Within HSE06, tetragonal La2ScTe2S2 (I4/mmm) (remark: doubtful: it includes the strain energy of another functional's geometry) is found to have a formation energy per atom of -1.97 eV/atom.
Within PBEsol, Sc4TaNb3O16 (C2) is found to have a formation energy per atom of -3.21 eV/atom.
monoclinic PdZrWSe6 (Cm) was studied in HSE06+D3(BJ) (remark: doubtful: it includes the strain energy of another functional's geometry), where its formation energy per atom equals -0.71 eV/atom.
Within PBEsol, trigonal V10Ge7 (P-31m) is found to have a formation energy per atom of -0.40 eV/atom.
Within PBEsol, cubic Nb3Ga2C (P4132) is found to have a formation energy per atom of -0.50 eV/atom.
Within r2SCAN, tetragonal Hg3ZnSe4 (I-42m) is found to have a formation energy per atom of -0.40 eV/atom.
Within r2SCAN+SOC, tetragonal CaMgIn (P4/nmm) is found to have a formation energy per atom of -0.42 eV/atom.
tetragonal In10Sn4Bi (I4/m) was studied in vdW-DF3-opt2 (remark: doubtful: it includes the strain energy of another functional's geometry), where its formation energy per atom equals 0.07 eV/atom.